Simulation summary

PBEsol gives LiInGeS4 (space group I-4, tetragonal) a theoretical smallest direct gap of 2.583 eV.

r²SCAN gives NpGa3 (space group P4/mmm, tetragonal) (remark: not the ground state) a net magnetic moment of 0.0 μB/atom.

r²SCAN gives GeAl2S4 (space group C2/m) a mean distance from the Al site to its 6 nearest neighbours of 2.434 Å.

OFR2 predicts that KAuTeSe2 (space group C2/c) has a hole mass (harmonic mean over directions) of 0.525 m_e.